First-principles data

- Al(CH3O)Cl2* → AlCl2* + CH3O* on Al-terminated Al3Ta(110): rev-vdW-DF2 (remark: this method missed its lab check) ETS − EIS, with the adsorbed reactant as initial state 0.92 eV, transition-state energy relative to the gas-phase reactant -1.91 eV
- Pca2₁ ZrO2 with 6.25% Sc on cation sites, compensated by vacancies on 1.56% of O sites, (111) film under -1% biaxial strain, one quasirandom Zr30Sc2O63 supercell, lowest of the unconstrained polarization-reversal paths found, 32 f.u. reversed: r2SCAN+rVV10 (remark: not checked against measurements; its saddle is one of uniform reversal) energy barrier to polarisation reversal, ΔEb 24.9 meV per formula unit
- non-crystalline In-Ga oxide of metal composition In:Ga = 3:1, O atom (bonded to 3 In and 1 Ga; 3.48 Å from the defect) at an O vacancy holding two H (charge +2; as one H on metal and a hydroxyl; the missing O was bonded to 1 In and 2 Ga; nearest metals Ga at 1.7 Å, Ga at 2.2 Å, In at 2.4 Å, In at 3.2 Å and Ga at 3.4 Å): DFT-r2SCAN (remark: not checked against measurements; a learned potential made the glass; includes a lasting rearrangement of the glass; without the cell's charged background, about 0.2 eV higher per unit of positive charge; with the core hole its sign may differ) O 1s binding energy shift in the initial-state approximation, relative to the O mean in the pristine film 0.57 eV, O 1s binding energy shift in the initial-state approximation, relative to the same atom without the defect 0.12 eV
- surface reaction H2_ads + O_ads → OH_ads + H_ads on Ru(0001): rev-vdW-DF2 hydrogen–hydrogen distance in the transition structure (bond being broken) 1.00 Å, r(H···O) of the newly forming bond in the transition structure 1.37 Å, modulus of the imaginary harmonic frequency of the transition structure on a rigid slab 1190 cm-1, net charge on the adsorbate at the saddle point (Bader partitioning) -0.78 e, ZPE correction to Ea,fwd -0.04 eV
- Cu substituting for Si at the Σ5 (310)[001] symmetric tilt grain boundary in fluorite CoSi2, one solute atom per 0.89 nm²: RPBE (remark: not checked against measurements; the host has moments that may be an artifact; the fracture surfaces are metastable) Rice-Wang strengthening energy per solute atom (positive = strengthening, negative = embrittling), solute in its most stable site on either fracture surface -0.37 eV
- amorphous Al2O3 bearing 7.2 OH groups per square nanometer, Si atom (bonded to 2 H and 2 N) of intact adsorbed SiH2(NMe2)2, surface concentration Γ = 0.90 nm⁻²: r2SCAN+rVV10 (remark: one small patch, and a learned potential made the glass; the surface is metastable, as it has a lower form) bond length d(Si-H) 1.47 Å, distance from Si to its nearest bonded N neighbour 1.71 Å, longest Si-N bond distance 1.81 Å, height above the topmost non-hydrogen atom of the adsorbate-free surface 0.3 Å
- gas-phase reaction Zr2Br8 → 2 ZrBr4: rev-vdW-DF2//PBE0-D3(BJ) (remark: not checked against measurements) ΔH_298 of dissociation 19.0 kJ mol⁻¹
- dissociation of surface-bound cyclo[CH2CH2CH2CH2CH] into cyclo[CH2CH2CH2CHCH]* and H* on NiSi2(111) terminated by Si: rev-vdW-DF2 (remark: not checked against measurements) surface reaction energy ΔE, each adsorbate in its own cell 0.38 eV
- amorphous In-Ga oxide (In:Ga = 1:2), 13 O atoms (those within 4 Å of the defect) at interstitial H (charge -1; as H on metal; nearest metals In at 1.9 Å, In at 1.9 Å, Ga at 2.7 Å, Ga at 2.8 Å and Ga at 3.3 Å): DFT-r2SCAN (remark: not checked against measurements; a learned potential made the glass; usually not the lowest form at this charge; without the cell's charged background, about 0.2 eV higher per unit of positive charge) average O 1s XPS binding-energy shift (initial-state approximation, referenced to the same atoms without the defect) 0.03 eV
- monoclinic ZrO2(010) between TiN(001) electrodes with 5.5 more O per nm², Al on N's site (2.0 Å into the monoclinic ZrO2(010) from the electrode's outer plane; nearest its centre are Al at 0.0 Å, O at 1.8 Å and O at 1.8 Å) in a stack: PBEsol on r2SCAN geometries (remark: atoms' shifts narrowly missed their lab check; one small model of the interface; includes a wider rearrangement of the stack; atoms move off their sites) defect-induced O 1s BE shift in the initial-state approximation (one atom, 3.3 Å from the defect center) 0.13 eV, defect-induced Zr 3d BE shift in the initial-state approximation (one atom, 3.3 Å from the defect center) 0.32 eV, defect-induced Zr 3d BE shift in the initial-state approximation (one atom, 3.4 Å from the defect center) 0.40 eV, defect-induced O 1s BE shift in the initial-state approximation (one atom, 3.4 Å from the defect center) 0.23 eV
- non-crystalline In-Zn oxide of metal composition In:Zn = 2:1, Zn atom (bonded to 4 O; 3.43 Å from the defect) at an O vacancy holding one H (charge +1; as H on metal; the missing O was bonded to 2 In and 2 Zn; nearest metals In at 2.1 Å, Zn at 2.2 Å, Zn at 2.6 Å, In at 2.6 Å and Zn at 3.3 Å): LAK on r2SCAN geometries (remark: such values missed their lab check; a learned potential made the glass) ⁶⁷Zn C_Q -25.4 MHz
- single Os adatom on monolayer MoS2: transition-state theory on r2SCAN+rVV10 (remark: this method missed its lab check on barriers) per-path rate constant for hopping in the lowest-barrier direction at 25 °C 4.2e-12 s⁻¹, per-path rate constant for hopping in the lowest-barrier direction at 100 °C 3.9e-07 s⁻¹, per-path rate constant for hopping in the lowest-barrier direction at 250 °C 0.17 s⁻¹, per-path rate constant for hopping in the lowest-barrier direction at 400 °C 240 s⁻¹
- tantalum mononitride (TaN) [P-6m2, no. 187], structure type WC, uniaxial strain ⊥ (10-10), laterally clamped: DFT-r2SCAN σ_true (tension, ε = 18%) 65.0 GPa, σ_true (tension, ε = 21%) 64.5 GPa, σ_true (tension, ε = 24%) 58.6 GPa
- diamond cubic Si [Fd-3m], Bi on Si's site next to interstitial N, charge 0, Cs symmetry, local vibrational mode: the 2nd highest of 3: DFT-r2SCAN fractional contribution of the defect's nitrogen atom to the kinetic energy of the mode 0.65, kinetic energy fraction of the mode localized on a Si neighbor at 1.74 Å from the defect N 0.23, kinetic energy fraction of the mode localized on a Si neighbor at 1.76 Å from the defect N 0.07, kinetic energy fraction of the mode localized on a Si neighbor at 1.71 Å from the defect N 0.04, angle between ⟨111⟩ and the displacement of the defect N atom 26 degrees
- an O vacancy in amorphous InGaZnO4 (cooled at 3 K/ps), mean over sites: DD-PBE0 (remark: a learned potential made the glass; not checked against measurements) smallest single-jump barrier for the vacancy to move, charge +2 0.69 eV
- rutile titania [P4_2/mnm, no. 136], H_i defect, charge 0, spin 1/2, about C1 symmetry, nucleus: Ti with 6 O at 1.88 to 2.02 Å, 2.83 Å from the atom with the most spin: DD-PBE0 on HSE06 geometries (remark: hardly checked against measurements for such a metal; much of the isotropic part may be the PAW potential's error; the orbital term is left out, and may be large) isotropic HFCC of titanium-47 5.55 MHz